Q: What does r2SCAN+rVV10 give for the (001) surface plane of HgSbP [C2]?
A: The surface energy γ is 0.44 J/m^2.

Q: What does GGA-PBEsol give for AgTi3Se6 [R-3]?
A: The net spin moment is 0.00 μB per atom.

Q: What does r²SCAN give for Ca3VO6 [R-3]?
A: The shear modulus of elasticity is 39 GPa and the modulus of elasticity is 106 GPa.

Q: What does r²SCAN give for the (001) surface plane of Ti2NbAl5 [I4/mmm]?
A: The surface energy γ is 1.84 J/m^2.

Task: estimate the r²SCAN result for the (302) surface plane of Ti5Si4 [P4_12_12].
Answer: vacuum work function 4.36 eV

Q: What does HSE give for CuIn3P2S2 [P-4m2]?
A: The calculated E_gap is 1.02 eV.

Task: estimate the r²SCAN result for TiMo3Mn2B4 [Amm2].
Answer: mean atomic volume 10.7 Å^3/atom

Q: What does r2SCAN+DMFT at 600 K with a fixed double counting give for Fe3Pt4Cu [P4/mmm]?
A: The magnetic-ion contribution to the states at the poorer edge of the DMFT gap (0 if there is no gap or a wide band sets it) is 0.00 %.